First-principles data

[optB88-vdW//r2SCAN+rVV10] a-HfO2 with an OH site density of 6.7 sites/nm², bis(ethylcyclopentadienyl)ruthenium adsorbed on a full inhibitor layer of trimethoxy(propyl)silane (bound by Si(nPr)(OMe)3 + H* → SiC5H13O2* + CH4O; 2.5 per nm²), less one molecule per cell,, supercell area of 1.19 nm² (remark: not checked against measurements; one patch of a glass that a learned potential made): molecular E_ads, negative for exothermic adsorption = -1.27 eV
[optB88-vdW//r2SCAN+rVV10] amorphous TiO2 with 4.1 OH per nm², TiCl4 adsorbed on a full inhibitor layer of butanethiol (bound by BuSH + OH* → C4H9S* + H2O; 2.7 per nm²), 1.46 nm² cell (remark: not checked against measurements; one patch of a glass that a learned potential made): molecular E_ads, negative for exothermic adsorption = -1.50 eV
[optB88-vdW//r2SCAN+rVV10] native oxide of tungsten, modeled as amorphous WO3 with 4.1 OH per nm², bis(ethylcyclopentadienyl)ruthenium adsorbed on a full inhibitor layer of trimethoxy(propyl)silane (bound by Si(nPr)(OMe)3 + H* → SiC5H13O2* + CH4O; 2.0 per nm²), supercell area of 1.46 nm² (remark: not checked against measurements; one patch of a glass that a learned potential made): molecular E_ads, negative for exothermic adsorption = -1.09 eV
[HSE06-D3(BJ)//r2SCAN+rVV10] Cu2O(100) surface bearing 5.6 bridging OH groups per nm², representing the native oxide of copper, tetrakis(dimethylamido)hafnium adsorbed on a full inhibitor layer of ethanol (bound by EtOH + OH* → C2H5O* + H2O; 5.6 per nm²), supercell area of 1.43 nm² (remark: not checked against measurements): molecular E_ads, negative for exothermic adsorption = -0.65 eV
[HSE06-D3(BJ)//r2SCAN+rVV10] amorphous SiO2 with 4.1 OH per nm², tetrakis(dimethylamido)hafnium adsorbed on a full inhibitor layer of tris(dimethylamino)(methyl)silane (bound by SiMe(NMe2)3 + H* → SiC5H15N2* + C2H7N; 1.4 per nm²), 1.45 nm² cell (remark: not checked against measurements; one patch of a glass that a learned potential made; the slab has a lower form): molecular E_ads, negative for exothermic adsorption = -0.99 eV
[r2SCAN+rVV10] bare W(110) surface, tetrakis(dimethylamido)hafnium adsorbed on a full inhibitor layer of 2,2,6,6-tetramethyl-3,5-heptanedione (enol) (bound by Hthd → C11H19O2* + ½ H2; 1.3 per nm²), less one molecule per cell,, supercell area of 1.48 nm² (remark: not checked against measurements): molecular E_ads, negative for exothermic adsorption = -3.34 eV
[optB88-vdW//r2SCAN+rVV10] bare Cu(111), hydridodimethylaluminium adsorbed, 0.88 nm² cell (remark: not checked against measurements): molecular E_ads, negative for exothermic adsorption = -1.37 eV
[rev-vdW-DF2//r2SCAN+rVV10] TiN(100) (clean surface), tricarbonyl(2,3-dimethylbutadiene)ruthenium adsorbed, supercell area of 1.16 nm² (remark: not checked against measurements): molecular E_ads, negative for exothermic adsorption = -1.26 eV